clean Cu(100), one impact of a neutral 25 eV Ar atom, 0° incidence along the surface normal, b = 0.95 Å and b = 1.75 Å for two top-layer Cu atoms, T_s = 0 K; RPBE molecular dynamics (remark: not checked against measurements; one trajectory, not a mean); number of slab bonds that remain broken 0.00
Ta substituting for Co at the coincidence interface of Si-terminated CoSi2(111) with β-Si3N4(0001), areal solute density 1/0.49 nm⁻², commensurate 4:1 surface cells, θ = 0°, ε(Si3N4) = -1.2%, -1.2%; PBEsol (remark: the same calculation in r2SCAN missed its lab check; an idealized interface, with no sites tried inside the Si3N4; depends on the coverage, as the cell is narrow; the fracture surfaces are metastable); change in ideal work of separation per segregant atom, Rice-Wang thermodynamic model, segregant on the CoSi2 fracture surface (negative if embrittling) -0.22 eV
Si(111), with one OH on each top Si atom, ordered monolayer of the silanetriol C12H28O3Si (O-H* + R-Si(OH)3 → O-Si(OH)2R* + H2O, R = dodecyl), areal density 3.13 nm⁻², 2-molecule supercell; rev-vdW-DF2 (remark: this kind of calculation missed its lab check; such tilts were far too large; the silanes aren't cross-linked); mean polar angle of the tail axes w.r.t. the surface normal 57.5 degrees
homogeneous gas-phase protolytic reaction between InCl3 and PH3 producing In(PH2)Cl2 and HCl; transition-state theory with Eckart tunneling on ωB97M-V//ωB97X-D3(BJ) (remark: this method missed its lab check on rates); log10 of the fraction of collisions leading to reaction at 100 °C (high-pressure limit) -12.6; log10 of the fraction of collisions leading to reaction at 200 °C (high-pressure limit) -10.8; log10 of the fraction of collisions leading to reaction at 300 °C (high-pressure limit) -9.6; log10 of the fraction of collisions leading to reaction at 400 °C (high-pressure limit) -8.7
α-cristobalite SiO2(101) with 4.9 single silanols per nm², band of the O-H stretch of weakly hydrogen-bonded OH bonded to Si (one mode per cell) at the reacting site before the step La-O-H* + Hf(NMe2)4 → La-O-Hf(NMe2)3* + HNMe2 (earlier: LaCp3 binds at O-H and loses Cp as CpH, then H2O replaces the grafted group's Cp with OH, releasing CpH (twice)), 1.6 nm² cell; rev-vdW-DF2 (remark: such values missed their lab check in r2SCAN+rVV10; other bonds also changed, which the equation doesn't show); vibrational frequency in the harmonic approximation 3629 cm⁻¹
oxygen-vacancy–sulfur complex near the interface of Al2O3-capped GaN(0001), amorphous Al2O3 on GaN(0001) (Ga face), interface no. 1, 0.8 Å from the interface into the Al2O3; r²SCAN (remark: one site in one model; a metastable level in HSE06; includes a wider rearrangement of the stack; the same calculation in HSE06 missed its lab check); trap energy E_T − E_V for the +2/+1 transition, with respect to the GaN valence band 0.48 eV
gas-phase protolysis MoHCp(CO)3 + CH3OH → Mo(CH3O)Cp(CO)3 + H2; PW6B95-D3(BJ) on a saddle from the learned potential OrbMol-v2 (remark: not checked against measurements; DFT didn't confirm this saddle); singlet TS electronic energy with respect to the isolated reactants 215.0 kJ/mol
tetragonal ordered Ga0.5Al0.5Sb (P-4m2, tetragonal), palladium incorporated on the gallium sublattice (Pd_Ga), chemically ordered alloy; HSE06 (remark: a lower state may be missing; a further charge may be stable); most positive stable charge state 0.00 e
tetragonal N3Nb4 (I4/mmm, tetragonal), rhenium incorporated on the niobium sublattice (Re_Nb), most stable of the symmetry-inequivalent sites, chemical-potential limits from the pure elements or the onset of spontaneous vacancies, other compounds neglected; RPBE on r2SCAN geometries (remark: not checked against measurements); solution energy of Re under Nb-rich conditions, relative to bulk Re 2.01 eV; solution energy of Re under N-rich conditions, relative to bulk Re 0.64 eV
cubic Co (Fm-3m, cubic), free-standing [110] NW (diameter 0.87 nm), 14 atoms per unit cell; PBEsol (remark: not checked against measurements); energy ΔE above the bulk crystalline phase (T = 0 K) 0.848 eV/atom; excess energy normalized by the nominal surface area at 0 K 2.85 J m⁻²
gas-phase oxygen transfer Ir(hfac)(CO) + N2O → IrO(hfac)(CO) + N2, hfac: hexafluoroacetylacetonate; PBE0-D3(BJ)//ωB97X-D3(BJ) (remark: the same calculation in ωB97M-V missed its lab check on transition metals' reaction enthalpies; strong spin-orbit coupling is left out); ΔH_r(T = 298 K) -198.1 kJ/mol
the reaction MoO(acac)* → Mo(acac)* + O* on Mo(321), acac: acetylacetonate; harmonic transition-state theory on r2SCAN+rVV10//rev-vdW-DF2 (remark: the same calculation in rev-vdW-DF2 missed its lab check on barriers); log10 of the forward rate constant in s⁻¹ at 200 °C 2.5; log10 of the forward rate constant in s⁻¹ at 300 °C 4.3; log10 of the forward rate constant in s⁻¹ at 400 °C 5.6; common logarithm of the rate constant of the back reaction in s⁻¹ per site, at 300 °C and unit coverages 7.7
fourth transition state in the aqueous cleavage of the Si-P bond of SiF3-PH2 (a cluster model of phosphorus-doped silicon) by HF, 3 further explicit waters, etchant at 1 mol/L, associative path; at this point: Si-P breaks and H transfer; B3LYP-D4/C-PCM; interatomic distance r(Si-P) for the bond to the departing group 2.938 Å; modulus of the imaginary frequency ω_i 54 cm⁻¹
Br:CdSe in the wurtzite (P6₃mc) structure at [Br] = 4.9×10²⁰ cm⁻³, i.e. 2.78% of the Se sites, neutral dopants in a periodic supercell, lattice constants fixed at the undoped r2SCAN+rVV10 values, without SOC; LAK on r2SCAN geometries (remark: not checked against measurements); height of the Fermi level above the conduction band bottom 1.001 eV
monoclinic HfO2, titanium incorporated on the hafnium sublattice next to a vacant oxygen site (Ti_Hf–Va_O), lowest formation energy configuration for each q; r²SCAN (remark: not checked against measurements); P_min (q = +2, E_F at VBM), lowest principal value of the elastic dipole tensor P_ij (P > 0 for expansion) -13.6 eV; intermediate principal value of the elastic dipole tensor (positive = expansive) for charge state +2, Fermi level at the VBM -4.6 eV; highest principal component of the elastic dipole tensor, P_max (charge state +2, Fermi level at the valence band maximum, positive for expansion of the host) -0.2 eV
amorphous Ga-Zn oxide (Ga:Zn = 1:2), Ga atom (neighbours O at 1.83, 1.84, 1.87 and 1.89 Å; nearest metal Zn at 3.08 Å; 1.97 Å from the defect) at an O vacancy (charge +2; the missing O was bonded to 1 Ga and 2 Zn; nearest metals Zn at 2.0 Å, Ga at 2.0 Å, Zn at 2.2 Å, Ga at 3.2 Å and Zn at 3.2 Å); LAK on r2SCAN geometries (remark: such values missed their lab check; a learned potential made the glass; includes a lasting rearrangement of the glass); ⁷¹Ga quadrupole coupling constant (C_Q) -13.4 MHz; quadrupolar asymmetry parameter η_Q 0.79
rutile-structured TiO2 with Ti-site co-substitution of 1 Mg and 2 Sb per 16-f.u. supercell, minimum-energy configuration among those tried, relaxed to σ = 0, SG P1, ideal rutile axes a ≤ b, one domain, 0 K, constant strain; PBEsol (remark: the same calculation in r2SCAN+rVV10 missed its lab check; the rutile cell can't hold a distortion that may lower it; a very soft mode makes the permittivity uncertain along one axis; functionals disagree on whether it's polar; the cell is polar, so this may be a frozen ferroelectric's response; undoped rutile TiO2 comes out much too soft); average total (electronic + ionic) dielectric constant 274; static dielectric constant ε_0 in the a direction 107; static ε_r along b 109; total (ionic + electronic) dielectric constant in the c direction 610
beta-Ga2O3 (C2/m), N on O's site next to Zn on Ga's site, charge +3, spin 1/2, on the Ga site with 4 O at a mean 1.84 Å and the O site with 3 Ga at a mean 1.91 Å, about Cs symmetry, nucleus: Zn with 3 O at 1.85 to 1.92 Å, part of the defect, 2.35 Å from the atom with the most spin; r2SCAN on HSE06 geometries; zinc-67 nuclear quadrupole coupling constant (NQCC) 57.5 MHz; ∫(ρ↑ − ρ↓) dV over the atom's Voronoi cell 0.022 electrons
gas-phase protolysis TaH3Cp2 + HCOOH → TaH2(HCOO)Cp2 + H2; PW6B95-D3(BJ)//ωB97X-D3(BJ) (remark: the same calculation in ωB97M-V missed its lab check on transition metals' reaction enthalpies); ΔH_r(T = 298 K) -57.7 kJ/mol
V_O + F near the interface of m-HfO2(001) on amorphous SiO2, at a depth of 5.9 Å in monoclinic HfO2 from interface 1; HSE06 (remark: one site in one model); net spin polarization N↑ − N↓ in charge state 0 1 μ_B; shortest bond length of the F atom, to Hf, charge state 0 2.211 Å; IAO atomic charge of F for the defect in charge state 0 -0.48 e; Hirshfeld spin moment of the Hf atom carrying the most spin, charge state 0 0.32 μ_B
hexagonal Pd2Si (P-62m, hexagonal), tin in an interstitial position (Sn_i); r²SCAN; Bader charge on Sn 0.72 e; magnetic moment on the Sn atom 0 μ_B; relaxation volume 24.8 Å3; shortest Sn-Pd interatomic distance 2.54 Å; shortest Sn-Si interatomic distance 2.92 Å
reaction Rh(C2H4)2(Cp)* → Rh(C2H4)2* + (Cp)* on Rh(211) precovered with 7.9 O per nm², periodic surface cell of 1.78 square nanometres; harmonic transition-state theory on r2SCAN+rVV10//rev-vdW-DF2 (remark: the same calculation in rev-vdW-DF2 missed its lab check on clean surfaces' barriers; the layer rearranges into a higher form than its reference, and a lower one may exist; only an estimate, as no saddle converged; the slab's lower magnetic state isn't used; may be too fast, as any rise to the separated fragments isn't counted); log10(reaction probability per collision from the gas) at 300 °C, site blocking by the layer ignored 0.0
fragmentation of surface-bound Ni(CH3CH(CH2)NCHCHNCH(CH3)CH3) into adsorbed atomic nickel and adsorbed CH3CH(CH2)NCHCHNCH(CH3)CH3 on the aluminum-terminated NiAl(100) facet; r2SCAN+rVV10//rev-vdW-DF2 (remark: the same calculation in rev-vdW-DF2 missed its lab check); energy barrier for the surface reaction from the adsorbed initial state 1.18 eV
gaseous V(NMe2)3, name: tris(dimethylamido)vanadium; binary-encounter-Bethe (BEB) theory on G0W0 levels//ωB97X-D3(BJ) (remark: not checked against measurements); maximum total electron ionization cross section σ_max 31.6 Å²; incident electron energy at maximum ionization cross section 74 eV